Calculated properties

| compound | system | functional | remark | molecular adsorption energy (negative if bound) [eV] |
|---|---|---|---|---|
| disordered RuO2 on Ru(0001) with an OH density of 3.8 nm⁻² (ruthenium native-oxide model) | tris(acetylacetonato)ruthenium adsorbed, 1.57 nm² cell | optB88-vdW//r2SCAN+rVV10 | not checked against measurements; its electronic state is in doubt; one patch of a glass that a learned potential made | -1.79 |